DFT results

[PBEsol+D3] TeSe5 (C2, No. 5), point defect I_{Se} (site 3 of 3), 1 in every 20 substituted: calculated ε(lowest unoccupied) − ε(highest occupied) = 0.000 eV
[DFT (r2SCAN)] Al2NP (11-20) (P3m1, No. 156), 3.5-Å-thick slab: electron affinity χ = 3.00 eV